Simulation summary

Within HSEsol, trigonal Bi2MgCd2I3Br9 (P31m) is found to have a magnetic moment of 0.00 μ_B/atom.
Within r2SCAN+rVV10, monoclinic MgZn2SnPN5 (P21) is found to have a shear elastic modulus of 85 GPa and a Young's modulus of 218 GPa.
rhombohedral Ti2Mo2Al (R-3m) was studied in DFT (r2SCAN), where its formation energy per atom equals -0.16 eV atom⁻¹.
NiGaGe (R-3m) was studied in DFT (PBEsol), where its B0 equals 119 GPa.